DFT results

Crystal, Symmetry, Functional, Wavelength (dip in reflectance) [nm], Reflectance (dip in reflectance) [%]
Ti₄C, R-3m, r2SCAN meta-GGA, 460, 45
Mg₂IrAu, P4/mmm, r2SCAN meta-GGA, 460, 52
Hf2PdPt3, Pmc21, r2SCAN meta-GGA, 460, 43
Sc₃PtAg₂, Cmmm, r2SCAN meta-GGA, 480, 28
Y₂RhIrGa, Imm2, r2SCAN meta-GGA, 520, 41
Ba₂Mg₄InGa₃, P-4m2, r2SCAN meta-GGA, 690, 43
LaHfRh, P4/nmm, r2SCAN meta-GGA, 550, 46
La₂Pd₇Al₁₂, P-6, r2SCAN meta-GGA, 450, 48